low quartz (SiO2), Sn–H complex (Sn_Si–H_i), charge 0, spin 1/2, about C1 symmetry, nucleus: O with 2 Si at 1.62 Å, 3.4 Å from the atom with the most spin / r2SCAN on HSE06 geometries (remark: in a test radical the isotropic part was over 25% off the all-electron value) / isotropic ¹⁷O hyperfine coupling a -8.69 MHz / axial ¹⁷O hyperfine coupling b (A∥ = a + 2b) -1.51 MHz